{"formula": "Si(110) with an on-top H monolayer (one per top Si) plus an additional 2.4 HCl per nm²", "case": "recoil ejection of Cl from the surface, individual trajectory of chlorine recoiling perpendicularly outward from 1.01 Å below the slab's highest atom, initial kinetic energy 9.322 eV, 1 Cl–Si bond to the surface, 0 K, 1.25 nm² cell", "xc": "r2SCAN molecular dynamics", "m(Cl) within the atomic spheres at t = 61.87 fs [μB]": 0.00, "m(Cl) within the atomic spheres at t = 74.31 fs [μB]": 0.00, "m(Cl) within the atomic spheres at t = 89.17 fs [μB]": 0.39, "m(Cl) within the atomic spheres at t = 106.77 fs [μB]": 0.45, "m(Cl) within the atomic spheres at t = 126.57 fs [μB]": 0.49}